First-principles data

DFT (LDA) predicts that a two-dimensional (2D) nanosheet of InGaSe2 (space group Cm, no. 8) (number of layers: 1) has an electron effective mass m* of 0.15 m_0.

DFT (PBE) predicts that Hf4Ni4Si3Ge (space group P-43m, no. 215) has an electron effective mass m* of 0.63 m_0.

DFT (r2SCAN) gives LaSc2GaO6 (space group R3, no. 146) (remark: doubtful) an electron effective mass m* of 3.33 m_0.

DFT (PBE) predicts that Ca2MgCdF8 (space group Pmm2) has an electron effective mass m* of 0.63 m_0.